Q: What does r2SCAN+rVV10 give for MoTe₂ (2H polytype, P63/mmc) containing 5.4×10²⁰ Zr atoms per cm³ on 4.17% of its Mo lattice sites (bulk layered crystal, periodic array of neutral dopants, at the undoped r2SCAN+rVV10 lattice, site symmetry mm2) (remark: not checked against measurements; another form is close in energy, and other methods may prefer it)?
A: The average Zr nearest-neighbor distance is 2.841 angstrom, the min. NN distance of Zr is 2.834 angstrom, the longest Zr nearest-neighbor bond length is 2.855 angstrom, the displacement of the Zr atom from its ideal lattice site is 0.03 angstrom, the total magnetic moment per dopant is 1.97 μB and the average nearest-neighbor distance of the replaced atom in the undoped crystal is 2.722 angstrom.